r²SCAN predicts that an O atom (bonded to 3 In and 1 Ga; 2.92 Å from the defect) at an O vacancy holding two H (charge 0; as two H on metals; the missing O was bonded to 2 In, 1 Ga and 1 Zn; nearest metals Ga at 1.8 Å, In at 2.2 Å, In at 2.3 Å, Zn at 2.3 Å and In at 3.6 Å) in amorphous InGaZnO4 (cooled at 270 K/ps) (remark: not checked against measurements; a learned potential made the glass; with the core hole its sign may differ) has an initial-state O 1s core-level shift (CLS) from the mean O binding energy in the defect-free film of 0.01 eV and an initial-state O 1s core-level shift (CLS) from the same atom's binding energy in the pristine structure of 0.05 eV.